Computed values

We ran r²SCAN on a neutral Ta monovacancy (next to 6 P) in Ta2Nb2AsP3 in Cm, no. 8 (relative to the pure elements, supercell of 24 atoms) and found that its formation energy E_f is 4.32 eV.